{"formula": "SiH2Cl on the Si-terminated (111) surface of CoSi2", "xc": "rev-vdW-DF2", "shortest bond from adsorbate Si to surface Co [Å]": 2.35, "shortest bond from adsorbate Si to surface Si [Å]": 2.82, "Si-H bond length within the adsorbate [Å]": 1.50, "Si-Cl bond length within the adsorbate [Å]": 2.12}